| Crystal | Method | Remark | Reaction threshold energy from thermochemistry at 0 K [eV] |
|---|---|---|---|
| the gas-phase dissociative electron attachment e⁻ + AlMe2(NCO) → AlMe(NCO)⁻ + CH3 | r2SCAN-D4//ωB97X-D3(BJ) | not checked against measurements | 1.94 |
| the gas-phase dissociative electron attachment e⁻ + TiCpF → TiF + Cp⁻ | PBE0-D3(BJ)//ωB97X-D3(BJ) | not checked against measurements | 2.60 |